gas-phase ion-pair formation e⁻ + YCl2(NHMe) → YCl2⁻ + NHMe⁺ (rearranged) + e⁻
functional: CCSD(T)//ωB97X-D3(BJ)
remark: not checked against measurements
reaction threshold energy from thermochemistry at 0 K: 8.38 eV

the gas-phase dissociative electron attachment e⁻ + In(OiPr) → In⁻ + OiPr
functional: CCSD(T)//ωB97X-D3(BJ)
remark: not checked against measurements; an atom's spin-orbit lowering may be too small
reaction threshold energy from thermochemistry at 0 K: 3.27 eV